bare Cu(111), reaction SiC4H11* → C4H9* + SiH* + H* at a full inhibitor layer of butylsilane (bound by SiH3(nBu) → SiC4H11* + ½ H2; 6.1 per nm²), 1.48 nm² cell / transition-state theory on optB88-vdW//r2SCAN+rVV10 (remark: r2SCAN+rVV10 missed its lab check on layers' densities and losses; a higher saddle may lie on the way; a surface atom is also pulled from its site; other bonds change too; the product can fall back, so it assumes a further step that takes 1 s; the products may lie far above their lowest places; with estimated vibrations) / log10 of the net rate per site in s⁻¹ at 150 °C, ignoring competing reactions: -19.3 / log10 of the net rate per site in s⁻¹ at 250 °C, ignoring competing reactions: -15.7 / log10 of the net rate per site in s⁻¹ at 350 °C, ignoring competing reactions: -13.3 / log10 of the net rate per site in s⁻¹ at 450 °C, ignoring competing reactions: -11.6
amorphous Al2O3 with 7.2 OH per nm², reaction acetone → acetone* (bound by its C and its O, with one of the surface's OH pulled off it and onto the C in the product's settled form), 1.11 nm² cell, gas at 10 Pa / transition-state theory on optB88-vdW//r2SCAN+rVV10 (remark: r2SCAN+rVV10 missed its lab check on sticking probabilities; a lower path may exist; includes a surface proton's move; one patch of a glass that a learned potential made; the product can fall back, so it assumes a further step that takes 1 s; the slab has a lower form) / log10 of the net rate per site in s⁻¹ at 150 °C, ignoring competing reactions: -7.8 / log10 of the net rate per site in s⁻¹ at 250 °C, ignoring competing reactions: -9.2 / log10 of the net rate per site in s⁻¹ at 350 °C, ignoring competing reactions: -10.2 / log10 of the net rate per site in s⁻¹ at 450 °C, ignoring competing reactions: -10.9
clean Ru(0001) surface, reaction Ru(tmm)(CO)3 → Ru(tmm)(CO)2* + CO* (Ru(tmm)(CO)3 = tricarbonyl(trimethylenemethane)ruthenium) at a full inhibitor layer of 1-hexene (bound by BuCHCH2 → C6H11* + ½ H2; 4.4 per nm²), supercell area 1.57 nm², p_gas = 10 Pa / transition-state theory on rev-vdW-DF2//r2SCAN+rVV10 (remark: not checked against measurements; an unconfirmed saddle; the inhibitors move aside, over an unknown barrier; the product can fall back, so it assumes a further step that takes 1 s; the top may be a constrained point on the way into the layer; with estimated vibrations) / log10 of the net rate per site in s⁻¹ at 150 °C, ignoring competing reactions: -15.8 / log10 of the net rate per site in s⁻¹ at 250 °C, ignoring competing reactions: -15.5 / log10 of the net rate per site in s⁻¹ at 350 °C, ignoring competing reactions: -15.3
hydroxylated monoclinic ZrO2(-111), with 4.5 bridging OH per nm², reaction O-H* + Zr(NMe2)4 → O-Zr(NMe2)3* + HNMe2 (Zr(NMe2)4 = tetrakis(dimethylamido)zirconium) at a full inhibitor layer of aniline (bound by aniline + OH* → C6H6N* + H2O; 2.3 per nm²), less one molecule per cell,, 1.33 nm² cell, gas at 10 Pa / transition-state theory on ωB97M-V//r2SCAN+rVV10 (remark: not checked against measurements; other bonds change too; with estimated vibrations) / log10 of the net rate per site in s⁻¹ at 150 °C, ignoring competing reactions: 4.2 / log10 of the net rate per site in s⁻¹ at 250 °C, ignoring competing reactions: 4.1 / log10 of the net rate per site in s⁻¹ at 350 °C, ignoring competing reactions: 4.1